* Sc2HfCu3 (Cmmm): DFT (r2SCAN) states at the Fermi level 0.76 per eV per atom
* YPtGa5 (P4/mmm): DFT (r2SCAN) colour CIELAB (L*) 81, colour CIELAB (a*) -2, colour CIELAB (b*) 1, colour CIELAB (C*) 2
* C16H12Cd3N2O16 (P-1): r2SCAN+rVV10 electron mass (along a) 2.0 m_e, electron mass (at 7° from [01−1]) 14 m_e, electron mass (at 23° from [011]) 21 m_e
* Sc4CoRh3 (Pmmm): DFT (r2SCAN) states at the Fermi level 0.29 per eV per atom
* TiCuIn (Cmcm): DFT (r2SCAN) energy of formation -0.2 eV/atom
* BiCr(PO4)2 (P-3m1): r2SCAN+U shifted to the HSE06 gap refractive index at 589 nm (across c) 1.91, refractive index at 589 nm (along c) 1.96
* TiMnNiAl (F-43m): DFT (r2SCAN) theoretical band gap 0.0 eV
* FePaTcO6 (P-31c): r2SCAN+U effective density of valence states at 300 K 4.2e+20 per cm³, distance to the next valence band of its spin 0.00 eV, distance to the valence top of the other spin 1.13 eV